DFT results

Crystal & Symmetry & System & Functional & Remark & Result & lab value \\
\hline
Co$_{2}$PtNi$_{2}$ & - & film with its surfaces parallel to the (001) planes, film thickness ca. 8 Å, Miller indices {110} in the underlying tetragonal lattice, Pd substitution at the outermost Co positions & OFR2 & - & N(E) within ~0.2 eV of E$_{F}$ 1.007 states/eV per atom; electron spin polarization in an energy window around E$_{F}$ -57.14 %; largest local spin magnetic moment μ$_{spin}$ 1.873 μ_B & - \\
AgInSn$_{2}$ & P4/mmm & (110) slab, 7.0 Å slab & MACE-MPA-0 (machine-learned potential) & - & surface energy σ 0.37 J/m^2 & - \\
YAlO3 & Pnma & - & DD-RSH-CAM & - & computed band-gap energy 9.13 eV & - \\
Sc$_{6}$GeTe$_{5}$ & C2/m & (010) slab, 18.3 Å slab & DFT-HSE06 & - & computed band-gap energy 0.00 eV & - \\
FrTl$_{3}$I$_{4}$ & Cmmm & neutral $\mathrm{Tl_{I}}$ center (next to 1 Fr and 5 Tl), 32-site supercell & DFT-HSE06 & - & computed largest eigenvalue gap in the neighborhood of the Fermi level 1.727 eV; computed HOMO-LUMO energy gap ΔE$_{HL}$ 0.629 eV; M$_{tot}$ per cell 2 μ_B; largest local spin magnetic moment μ$_{spin}$ 0.539 μ_B & - \\
NiCo$_{2}$Ge$_{2}$ & P-6m2 & - & MACE-MPA-0 (machine-learned potential) & not the ground state & Voigt–Reuss–Hill shear modulus 64.15 GPa; Hill-averaged Young's modulus 171.3 GPa; single-crystal elastic constant C11 262.0 GPa; single-crystal elastic constant C12 152.4 GPa; single-crystal elastic constant C13 109.2 GPa; single-crystal elastic constant C33 296.3 GPa & - \\
CuBiO3 & P21/c & (001) surface, 16.7 Å film & vdW-DF3-opt1 & - & ionization energy 5.65 eV & - \\
Cu2ZnGeS2Se2 & Pmn21, #31 & (010) facet, thickness t = 13.2 Å & DFT-PBEsol & - & electron affinity (EA) 4.30 eV & - \\
Cs$_{2}$CaCl$_{2}$I$_{2}$ & I4/mmm & - & DFT-PBEsol & - & single-crystal elastic constant C33 26.56 GPa; single-crystal elastic constant C44 2.77 GPa; Hill-averaged Poisson ratio 0.306; polycrystalline longitudinal sound velocity 2.589 km s⁻¹; shear sound speed (polycrystalline) 1.368 km s⁻¹; Debye temperature from elastic constants 133.9 K & - \\
Ca6ZnAl & C2/m & neutral Ca vacancy (12-fold site), 32-atom cell, from the pure elements & PET-MAD-S 1.6 (machine-learned potential) & - & ΔE$_{f}$ 0.91 eV & - \\
Sr$_{2}$HFCl$_{2}$ & P-4m2 & neutral $\mathrm{Va_{Sr}}$ center, 24-site supercell & WC & - & M$_{tot}$ per cell 2 μ_B & - \\
La$_{3}$Ni$_{7}$Cu$_{2}$ & C2/m & - & DFT-PBEsol & doubtful: it relaxed to a cell whose proportions differ from the given one's by over 8% & formation enthalpy -0.30 eV/atom & - \\
Ca3YNi8 & Cm & - & DFT-r2SCAN & - & lattice constant a 8.721 Å; lattice parameter b 5.035 Å; c-axis length 8.709 Å & - \\
SrCl$_{4}$ & P-1 & $\mathrm{Te_{Cl}}$ center (site 3 of 4), 1 out of 24 & DFT-PBEsol & - & M$_{tot}$ per cell 1 μ_B; largest local spin magnetic moment μ$_{spin}$ 0.350 μ_B & - \\
rutile SnO$_{2}$ & P4$_{2}$/mnm & (101) slab, 5.3 Å slab & DFT (LDA) & - & ionization energy 7.36 eV & SnO2 (P42/mnm): ionisation energy 7.9 eV \\
Pb$_{2}$Sn$_{3}$HgTe$_{6}$ & P-1 & neutral $\mathrm{Sn_{Te}}$ center (next to 2 Hg, 1 Pb and 3 Sn), 36-site supercell & DFT-HSE06 & - & N(E) within ~0.4 eV of E$_{F}$ 0.222 states/eV per atom & - \\
Y$_{4}$SnC$_{2}$Bi & P-6m2 & neutral $\mathrm{Va_{Y}}$ center (site 1 of 2), 32-site supercell & r²SCAN+D3(BJ) & - & N(E) within ~0.4 eV of E$_{F}$ 0.410 states/eV per atom & - \\
CsCl-type H$_{4}$NCl & P-43m & - & DFT-PBEsol & - & average volume per atom 9.0 Å^3/atom & - \\
ScSbO4 & P21/c & (001) surface, 13.2 Å film & DFT-PBEsol & - & computed minimum direct band gap 2.045 eV & - \\
cubic antiperovskite Ca$_{3}$GeO & Pm-3m & $\mathrm{C_{O}}$ center, x_C = 14.3% & DFT-r2SCAN & - & lattice constant a 4.738 Å; ⟨d⟩ from the doped site to its 6 NNs 2.379 Å; lattice volume change on a per-atom basis 2.167 % & - \\
In2Te & Cmcm & - & DFT-r2SCAN & - & lattice constant a 4.394 Å; lattice parameter b 13.14 Å; c-axis length 6.389 Å; mass density 6.429 g/cm3; mean nearest-neighbour distance 3.073 Å; shortest interatomic distance 3.059 Å & In2Te (phase not stated): density 6.47 g/cm³ \\
Si$_{3}$C & P-6m2 & - & Tersoff (force field) & - & average volume per atom 14.9 Å^3/atom & - \\
Y$_{3}$Zn$_{2}$Ga & P-3m1 & - & vdW-DF & doubtful: it includes the strain energy of another functional's geometry & formation enthalpy -0.45 eV/atom & - \\
AgCu$_{3}$Al$_{6}$ & P3m1 & $\mathrm{Sn_{Al}}$ center (site 4 of 6), 1 out of 24 & DFT-r2SCAN & - & N(E) within ~0.4 eV of E$_{F}$ 0.254 states/eV per atom & - \\